Simulation summary

r²SCAN predicts that interstitial N at the asymmetric 70° grain boundary (10 -6 -4 1)/(8 -6 -2 -9) in hcp Ru (site ranked 2 of 130 from the most stable by a learned potential, 0.99 solute atoms per nm²) (remark: not checked against measurements) has a segregation energy from its most stable site in bulk Ru (negative if bound) of -1.92 eV.